NbP2 (C2/m), (100) surface, 15.4 Å film / DFT-r2SCAN / E_surf 2.30 J/m²
monoclinic Ti2CN(010) (C2/m), film 6.0 angstroms in thickness / DFT-PBEsol / E_surf 3.49 J/m²
VO2(R), (100) facet, film 9.1 angstroms in thickness / DFT-PBE / E_surf 0.59 J/m²
rhombohedral AgCrS2(11-20) (R3m), film 5.2 angstroms in thickness / SevenNet-0 (machine-learned potential) / E_surf 0.51 J/m²
K2TlIn (F-43m), (110) surface, 11.6 Å film / DFT-PBE / E_surf 0.16 J/m²
monoclinic Bi2Sb2S3Te3(010) (Cm), film 4.1 angstroms in thickness / DFT-r2SCAN (remark: doubtful: it includes the strain energy of another functional's geometry) / E_surf 0.14 J/m²
Mo(110), film 13.4 angstroms in thickness / DFT (LDA) / E_surf 3.44 J/m² [measured: Mo (Im-3m): mean surface energy = 1.96 J/m² (at melting point)]
δ-WN(11-20), film 7.1 angstroms in thickness / PET-OMAD-S (machine-learned potential) / E_surf 1.91 J/m²
NiAgAl2 (C2/m), (010) surface, 7.1 Å film / DFT-PBE / E_surf 1.26 J/m²
Al2GeSiO7 (Cm), (010) surface, 7.9 Å film / PBE+D3(BJ) (remark: doubtful: it includes the strain energy of another functional's geometry) / E_surf 1.79 J/m²
wurtzite CdS (P63mc), (10-10) surface, 7.2 Å film / PBE+D3(BJ) / E_surf 0.52 J/m²
bcc Ta(110), film 4.7 angstroms in thickness / MACE-MPA-0 (machine-learned potential) / E_surf 2.22 J/m² [measured: Ta (bcc, Im-3m): mean surface energy = 2.8 J/m²]
fcc Fe (Fm-3m), (001) surface, 3.5 Å film / MEAM (force field) (remark: not the ground state) / E_surf 2.30 J/m² [measured: Fe (γ, Fm-3m): mean surface energy = 2.15 J/m² (high temperature, near melting point)]
C49 TiSi2(001), film 8.9 angstroms in thickness / DFT-PBE / E_surf 1.60 J/m²
B20 FeSi(001), film 6.6 angstroms in thickness / LAK (remark: doubtful: it includes the strain energy of another functional's geometry) / E_surf 2.62 J/m²
w-BN(11-20), film 3.8 angstroms in thickness / DFT-PBEsol / E_surf 2.85 J/m²